First-principles data

PBEsol on HSE06 geometries run on monoclinic hafnium oxide, Hf-site Ta neighboring O-site C (Ta_Hf–C_O), net charge +2, electron spin 1/2, host O site with 3 bonds to Hf averaging 2.08 Å, symmetry close to C1 finished: total net spin on carbon atoms = 0.61 electrons, total net spin on hafnium atoms = 0.05 electrons, total net spin on oxygen atoms = 0.28 electrons, total net spin on tantalum atoms = 0.06 electrons
HISS run on A-type lanthanum oxide, La-site C (C_La), total magnetization (μB): 1 for q = +2, 0 for q = +1 (remark: the same atoms are lower as another defect; such barriers missed their lab check, and real ones can be far lower) finished: classical e⁻ capture barrier (CCD curve crossing, q_initial = +2) = 1.44 eV, Marcus barrier for electron capture in charge state +2 = 2.27 eV